Calculations on an InGa₄Al(110) slab (space group No. 12) (11.8 Å film) with DFT (PBEsol) yield a work function of 4.35 eV.
With r2SCAN+rVV10, we obtain for the neutral V_Ag defect (site 4 of 5) in Ag₅In₃ (space group No. 156) (32-atom cell) a density of states within about 0.4 eV of the Fermi level of 0.314 states/eV per atom.
Calculations on a (11-20)-cut slab of KZnP (about 10 Å thick (on the ordered crystal's own axes), with Cs for the outermost K) with DFT (r2SCAN) yield an ionization potential of 3.04 eV.
Calculations on a Ti₄VIr₃(100) slab (space group No. 139) (4.3 Å film) with PBEsol+DMFT yield a largest lasting moment of a d shell in the paramagnet of 2.655 μB and a largest instantaneous moment of a d shell of 3.030 μB.
Calculations on Zr4Se2Te3S3 (space group Cm) with rVV10 yield a volume of 27.8 Å³ per atom.
Calculations on a SrPdCuGe₂(100) slab (space group No. 119) (6.5 Å film) with DFT (r2SCAN) yield a mean distance to the nearest neighbour of 2.588 Å, a distance between the film's outermost nuclei of 4.676 Å and a shortest distance between two atoms of 2.392 Å.
With MACE-MPA-0 (machine-learned potential), we obtain for Au₆Cu₅ (space group No. 71) a bulk modulus of 118 GPa.
With AM05, we obtain for the Si_Sb defect in Al₅NAs₃Sb (space group No. 1) (1 in 4) (remark: doubtful) a net spin moment of the cell of 0.298 μB and a largest spin moment on one atom of 0.028 μB.
With PET-MAD-S 1.6 (machine-learned potential), we obtain for a Fr₂NaAlCl₆(110) slab (space group No. 225) (7.3 Å film) a surface energy of 0.27 J/m².
With DFT (r2SCAN), we obtain for a TaRh₈(110) slab (space group No. 139) (11.4 Å film) a density of states within about 0.2 eV of the Fermi level of 1.283 states/eV per atom.
With OFR2, we obtain for a Pd₃AsSe(001) slab (space group No. 12) (12.8 Å film) a work function of 4.86 eV.
Calculations on an isolated sheet of NaTaOCl₄ (space group No. 12) (2 layers) with DFT (LDA) (remark: doubtful: the cells may differ in a second way, such as a distortion that only some of them made, so their differences needn't come from the stated change) yield an electron affinity of 5.03 eV.
Calculations on Si substituting for C in Mo2C (space group Pbcn) (1 in 8) with DFT (r2SCAN) yield a lattice constant a of 4.769 Å, a lattice constant b of 6.103 Å, a lattice constant c of 5.343 Å, a mean distance from the doped site to its 6 nearest neighbours of 2.336 Å and a change in volume per atom of 4.096 %.
Calculations on a neutral Cu vacancy (next to 11 Cu and 1 Sb) in Cu8Sb (space group I4/mmm) (27-atom cell) with r2SCAN+SOC yield a density of states within about 0.4 eV of the Fermi level of 0.304 states/eV per atom.
With DFT (r2SCAN), we obtain for YSc2PtGa3Ge2 (space group Amm2) a formation energy of -0.87 eV per atom.
With MS0, we obtain for a Ta₄Mo(0001) slab (space group No. 166) (14.1 Å film) a surface energy of 3.42 J/m².
Calculations on La₅AgIn₄ (space group No. 123) with r2SCAN+SOC yield a density of states within about 0.2 eV of the Fermi level of 0.774 states/eV per atom.
With DFT (PBEsol), we obtain for InTeS (space group No. 63) a lattice constant a of 3.969 Å, a lattice constant b of 13.95 Å, a lattice constant c of 5.576 Å, a density of 5.906 g/cm³, a mean distance to the nearest neighbour of 2.686 Å and a shortest distance between two atoms of 2.604 Å.
With DFT (r2SCAN), we obtain for the Ce_Ta defect (site 2 of 2) in 6R-tantalum(IV) sulfide (space group No. 160) (1 in 8) (remark: doubtful: it includes the strain energy of another functional's geometry) a substitution energy of 0.04 eV.
With DFT (PBEsol), we obtain for the P_S defect (next to 2 Hg and 4 Mg) in ordered Mg₀.₇₅Hg₀.₂₅S (space group No. 65) (1 in 16) (remark: doubtful) a net spin moment of the cell of 0.184 μB and a largest spin moment on one atom of 0.038 μB.
With hybrid DFT (HSE06), we obtain for a Cu₂CoBr₄(101) slab (space group No. 121) (9.9 Å film) a computed band gap of 2.88 eV.
Calculations on TaI₃Br (space group No. 12) with HSE06+D3 yield a mean distance from Ta to its 7 nearest neighbours of 2.769 Å.
With hybrid DFT (HSE06), we obtain for an ordered GaP₀.₂As₀.₆Sb₀.₂(010) slab (space group No. 44) (4.0 Å film) a computed band gap of 1.70 eV.
With DFT (PBEsol), we obtain for Ba₂PbZr₃O₉ (space group No. 5) a volume of 14.6 Å³ per atom.